compound & space group & case & method & remark & result \\
\hline
SrSnGeO5 & C2/c & Pb substituting for Sn, 1 in 4 & RS-DDH+SOC & - & calculated maximum bandgap in the neighbourhood of the Fermi energy 4.861 eV; calculated energy gap between occupied and unoccupied states 4.861 eV \\
Ta₂TiPt₂Se₁₀ & No. 1 & neutral Seᵢ center, 30-site supercell, all Δμ = 0 relative to the elemental phases & DFT (LDA) & doubtful: it includes the strain energy of another functional's geometry & energy of formation 1.22 eV \\
Ti₃TaNb₃C₇ & No. 160 & - & PET-OMat-S (machine-learned potential) & - & C44 189.8 GPa; Hill-averaged Poisson ratio 0.241 \\
ordered Ca₃Sn₀.₅Si₀.₅O & No. 139 & - & MACE-MPA-0 (machine-learned potential) & - & Debye temperature from elastic constants 437.1 K \\
Ti4TaRu5 & P4/mmm & - & AM05 & doubtful: it includes the strain energy of another functional's geometry & formation energy -0.67 eV per atom \\
hafnium triselenide & No. 11 & two-dimensional (2D) nanosheet, 1-layer slab & HSE06+D3 & - & CBM depth below vacuum 4.60 eV \\
TiNi3Si4 & Pmc21 & neutral Si vacancy (site 4 of 4), 32-atom cell, from the pure elements & DFT-PBEsol & - & energy of formation 2.01 eV \\
Fe₂Co₃Pd₃(112̄0) slab & No. 156 & 6.6-Å-thick slab & HISS & - & DOS within ~0.2 eV of E_F 0.211 states/eV per atom; spin polarisation of the electronic states near the Fermi level 6.64 %; highest spin moment of any atom 3.424 μB \\